r²SCAN+rVV10 run on FeCrO2(OH)2 (R3m), (10-14) surface (remark: may be polar) finished: γ_surf = 1.11 J/m2
r²SCAN+rVV10 run on PbSe2 (P-3m1) finished: E_form = -0.16 eV per atom
r2SCAN run on MgO2 (Pbca) finished: shear modulus μ = 89 GPa, elastic modulus = 220 GPa
r2SCAN run on La2Tc3Ni (R-3m) finished: E_form = -0.03 eV per atom
r2SCAN run on WC-type MoC, (10-10)-oriented surface finished: γ_surf = 3.10 J/m2
r²SCAN, from the Fermi surface run on CsSrLaNi6P6 (P4/nmm) finished: mean plasma frequency = 4.03 eV
HSE06 run on Na3AlAs2 (Ibam) finished: calculated electronic band gap = 1.64 eV
PBEsol run on Fe4CoAlSi4 (R3m) finished: mean atomic volume = 10.3 Å^3/atom
r2SCAN run on CeZr2GeO8 (I-42m) finished: static dielectric constant κ = 31.2
r2SCAN run on Ba4MgSnNb2O12 (R-3m) finished: total magnetic moment per atom = 0.00 Bohr magnetons per atom
rev-vdW-DF2 run on WSi4As2P4 (P-6m2) finished: calculated electronic band gap = 0.42 eV
derived from displacements and Berry phases for the dielectric response (r²SCAN+U) run on columbite-type NiV2O6 finished: lowest polar transverse optical phonon frequency ωTO = 121 cm⁻¹
r²SCAN+rVV10 run on DySBr (Pmmn) finished: bulk modulus = 27 GPa
r²SCAN+rVV10 run on Na5InSe4 (Pbca), (101)-oriented surface finished: γ_surf = 0.43 J/m2
HSE06 run on PbTa2O6 (C2/c) finished: calculated minimum direct band gap = 4.45 eV
r²SCAN+rVV10 run on Ba2PbInO6 (Fm-3m) finished: shear modulus μ = 62 GPa, elastic modulus = 158 GPa
r²SCAN+rVV10 run on CdTe3 (I4/mcm) finished: E_form = -0.18 eV per atom
r2SCAN run on FeTe (Cmme) finished: calculated minimum direct band gap = 0.57 eV
r²SCAN+rVV10 run on (Se6)(Te3Se3) (R3), (3-1-21) surface finished: γ_surf = 0.26 J/m2
r²SCAN+U run on TlCu3O2 (C2/m) finished: ρ = 7.34 g/cm³, E_hull (compound itself excluded from the hull) = 27 meV/atom
Boltzmann equation in r²SCAN run on TaBO4 (I4_1/amd), temperature: 300 finished: average lattice thermal conductivity at room temperature from the Boltzmann transport equation with r2SCAN = 45.96 W/(m·K), r2SCAN phonon thermal conductivity κph in the direction of poorest heat conduction at room temperature = 43.0 W/(m·K), κL,max/κL,min at room temperature (r2SCAN, BTE) = 1.20, r2SCAN BTE mode-averaged phonon linewidth normalized by frequency at room temperature = 0.65 %, off-diagonal share of the lattice thermal conductivity at room temperature from r2SCAN Boltzmann transport = 1.00 %
Boltzmann equation in PET-MAD, on a structure that the potential relaxed and DFT didn't run on CuZnAuSiTe4 (I-4), temperature: 300 finished: coherence fraction κC/κL at room temperature (MLIP, BTE) = 10.62 %, four-phonon scattering rate normalized to the total rate for heat-carrying phonons at room temperature (BTE with MLP force constants) = 22.0 %, κ-weighted median phonon MFP (MLIP, BTE, 300 K) = 13.4 nm, 300 K lattice thermal conductivity (LTC) along a from the Peierls–Boltzmann equation using a machine-learned potential = 1.10 W/(m·K), BTE-calculated LTC along the b axis at room temperature using a machine-learning force field (MLFF) = 1.10 W/(m·K), MLIP-based BTE lattice thermal conductivity along c at room temperature = 0.81 W/(m·K)
DD-RSH-CAM with spin-orbit coupling run on 1T'''-MoS2 (P31m) finished: calculated electronic band gap = 0.82 eV
r²SCAN+rVV10 run on CuGaSi2As4 (I-4), (101)-oriented surface finished: γ_surf = 1.03 J/m2